Simulation summary

[harmonic transition-state theory on RPBE//rev-vdW-DF2] the reaction CHC* → C2* + H* on Mo(110): base-10 logarithm of the forward reaction rate constant in s⁻¹ at 200 °C = 3.3, base-10 logarithm of the forward reaction rate constant in s⁻¹ at 300 °C = 5.0, base-10 logarithm of the forward reaction rate constant in s⁻¹ at 400 °C = 6.3, base-10 logarithm of the per-site reverse rate constant in s⁻¹ at 300 °C and unit coverages = 3.4
[harmonic transition-state theory on r2SCAN+rVV10//rev-vdW-DF2] *CH3CH2C(C)O → *CH3CHC(C)O + *H over Ru(10-15) (remark: the same calculation in rev-vdW-DF2 missed its lab check on barriers): base-10 logarithm of the forward reaction rate constant in s⁻¹ at 200 °C = 9.6, base-10 logarithm of the forward reaction rate constant in s⁻¹ at 300 °C = 10.2, base-10 logarithm of the forward reaction rate constant in s⁻¹ at 400 °C = 10.5, base-10 logarithm of the per-site reverse rate constant in s⁻¹ at 300 °C and unit coverages = 5.8